Calculated properties

r2SCAN + T-matrix and Boltzmann transport gives Na on In's site in bixbyite In2O3 (space group Ia-3) (C2-symmetric In site, charge -2, no free-carrier scattering, 1e20 defects/cm³) (remark: this method missed its lab check on dopants that give free carriers; the change in the bonds probably reaches beyond the atoms calculated) a lattice thermal conductivity at 300 K with defect scattering from the mass difference only of 12.9 W m⁻¹ K⁻¹.
r2SCAN + T-matrix and Boltzmann transport predicts that substitutional Sn on the Zn site in rhombohedral indium gallium zinc oxide (space group R3m, no. 160) (ordered model, q = +2, n_def = 1×10²⁰ cm⁻³, without phonon-carrier scattering) (remark: this method missed its lab check on dopants that give free carriers; the defect's scattering is probably a little low; the real, disordered material conducts heat much less well) has a κL ∥ c at 300 K of 15.8 W m⁻¹ K⁻¹.
HSE06 (partly with r2SCAN force constants) + T-matrix and Boltzmann transport gives Cd on Si's site in 4H-SiC (space group P63mc) (4H polytype, hexagonal (h) Si site, charge +1, 3 unpaired electrons, no free-carrier scattering, 1e20 defects/cm³, averaged over directions) (remark: the same calculation in r2SCAN missed its lab check on dopants that give free carriers; the defect's scattering is probably a little low; leaves out scattering by the defect's spin or reorientation; from a small supercell, whose images affect the defect strongly) a lattice thermal conductivity at 300 K with a boundary scattering length of 20 nm of 25.5 W m⁻¹ K⁻¹, a lattice thermal conductivity at 300 K with a boundary scattering length of 100 nm of 54.2 W m⁻¹ K⁻¹ and a lattice thermal conductivity at 300 K with a boundary scattering length of 1000 nm of 87.5 W m⁻¹ K⁻¹.
HSE06 (partly with r2SCAN force constants) + T-matrix and Boltzmann transport gives interstitial Co in wurtzite AlN (space group P63mc) (charge -1, no free-carrier scattering, 1e20 defects/cm³, averaged over directions) (remark: the same calculation in r2SCAN missed its lab check on dopants that give free carriers; the defect's scattering is probably a little low; from a small supercell, whose images affect the defect strongly) a LTC at 300 K with the defect modelled as massless and altering only the interatomic force constants of 195 W m⁻¹ K⁻¹.
HSE06 (partly with r2SCAN force constants) + T-matrix and Boltzmann transport predicts that substitutional Bi on the Ga site in beta-gallium oxide (space group C2/m, no. 12) (octahedral Ga site, neutral charge state, defect concentration 1 × 10²⁰ cm⁻³, lattice parameters b < c < a) (remark: the same calculation in r2SCAN missed its lab check) has a lattice contribution to the thermal conductivity parallel to a at 300 K of 8.29 W m⁻¹ K⁻¹, a κph (∥ b, T = 300 K) of 13.7 W m⁻¹ K⁻¹ and a lattice thermal conductivity κL along c* at 300 K of 11.0 W m⁻¹ K⁻¹.